DFT results

DFT (PBEsol) run on RuSi in No. 221, shear plane (112), shear direction [11-1], remaining stresses zero (remark: past the first instability in r2SCAN) finished: Cauchy shear stress τ under 14% shear deformation = 16.2 GPa, Cauchy shear stress τ under 17.5% shear deformation = 18.2 GPa, Cauchy shear stress τ under 21% shear deformation = 19.2 GPa, Cauchy shear stress τ under 24.5% shear deformation = 19.7 GPa, Cauchy shear stress τ under 28% shear deformation = 19.5 GPa, Cauchy shear stress τ under 31.5% shear deformation = 19.0 GPa